First-principles data

| crystal | symmetry | system | functional | remark | result |
|---|---|---|---|---|---|
| gas-phase reaction TaCpCl4 → TaCpCl3 + Cl | - | - | ωB97M-V//PBE0-D3(BJ) | - | bond dissociation enthalpy, ΔH_298 318.4 kJ/mol; ΔG (298 K, 1 bar) 269 kJ/mol; ΔG (500 K, 1 bar) 235 kJ/mol; ΔG (700 K, 1 bar) 203 kJ/mol |
| CuAl2 | I4/mcm | free-standing 0.75 nm thick (101) film, 12 atomic layers, both faces Al-terminated and cut 0.34 Å above the next Cu layer, with 4.3 H atoms/nm² adsorbed in an ordered layer on the top face, 300 K, current along [1-1-1] | DFT-r2SCAN | not checked against measurements | ballistic conductance per unit width at E − E_F = -0.2 eV 4.85 G₀/nm; ballistic conductance per unit width at E − E_F = -0.1 eV 4.44 G₀/nm; ballistic conductance per unit width at E − E_F = +0.1 eV 4.95 G₀/nm; ballistic conductance per unit width at E − E_F = +0.2 eV 4.33 G₀/nm |